Simulation summary

crystal	symmetry	case	theory	remark	result
Cu3Sn	P63/mmc	In substituting for Cu, 1 in 18	HSE06	-	mean density of states in a window of roughly ±0.4 eV centred on E<sub>F</sub> 0.194 states/eV per atom
Al<sub>3</sub>ZnRu<sub>2</sub>	P4/mmm	(110) slab, 8.8 Å film	HSE06	-	mean density of states in a window of roughly ±0.2 eV centred on E<sub>F</sub> 0.241 states/eV per atom
PdCuZn2	Fm-3m	neutral Zn-on-Cu antisite, 32-atom cell	PBEsol	-	mean density of states in a window of roughly ±0.4 eV centred on E<sub>F</sub> 0.297 states/eV per atom
V<sub>5</sub>B<sub>2</sub>P	I4/mcm	neutral missing phosphorus atom, 32-atom cell, from the pure elements	MACE-MPA-0 (machine-learned potential)	-	formation enthalpy 4.74 eV
IrScBaO<sub>6</sub>	P312	-	HSE06	-	maximum atom-resolved spin moment 1.035 Bohr magnetons
La4AgIn	P4/mmm	(110) surface, 8.3 Å film	r²SCAN	-	work function Φ 3.09 eV
LaNiAl4Ge2	R-3m	(10-10) surface, 4.7 Å film	r²SCAN	-	mean density of states in a window of roughly ±0.2 eV centred on E<sub>F</sub> 0.475 states/eV per atom
Au<sub>4</sub>SrSb	F-43m	neutral boron interstitial, 24-atom cell, from the pure elements	LDA	doubtful: it includes the strain energy of another functional's geometry	formation enthalpy 1.09 eV
CoCuInBi	Pmc21	(110) surface, 6.4 Å film	PBEsol+SOC	-	magnetic moment per atom 0.26 μ_B/atom
Al<sub>7</sub>Ag<sub>2</sub>Ca<sub>3</sub>	R-3m	neutral carbon interstitial, 48-atom cell	PBEsol	-	mean density of states in a window of roughly ±0.4 eV centred on E<sub>F</sub> 0.379 states/eV per atom
NbLa<sub>3</sub>O<sub>7</sub>	Cmcm	iridium substituting for niobium, 1 in 4	HSE06	-	substitution energy 8.01 eV
YLaGeSe	R3m	(11-20) slab, 8.4 Å film	HSE06	-	ionization potential 3.57 eV
Ti2CrIr	P4/mmm	neutral Ir-on-Cr antisite, 32-atom cell, from the pure elements	r²SCAN	doubtful: the cells may be in different spin or electronic states, so their differences needn't come from the stated change	formation enthalpy -3.31 eV
Ga<sub>6</sub>Au<sub>5</sub>Ag<sub>3</sub>	Amm2	-	r²SCAN	-	calculated energy band gap 0.00 eV
CoTeO<sub>3</sub>	Pnma	(100) slab, 12.0 Å film	PBEsol	not the ground state	surface energy 0.46 J/m²
SnGa<sub>5</sub>Ti<sub>4</sub>	P4/m	(110) slab, 13.4 Å film	HSEsol	doubtful: it includes the strain energy of another functional's geometry	surface energy 2.19 J/m²